First-principles data

rhombohedral SnBiSbTe₄ (R3m), isolated sheet, number of layers: 1 | r²SCAN (remark: doubtful) | electron affinity 4.3 eV
SnS (Pnma), (010) surface, 8.0 Å film | GGA-PBEsol | electron affinity 4.1 eV [lab value: SnS (Pnma): electron affinity 3.65 eV (single crystal, 300 K, XPS and IPES)]
trigonal Mg₃SSe₂ (P3m1), (11-20) surface plane, 6.2-Å-thick slab | HSE06@PBE | electron affinity 3.0 eV
GaAlNP (P3m1), (11-20) surface, 5.2 Å film | WC | electron affinity 4.1 eV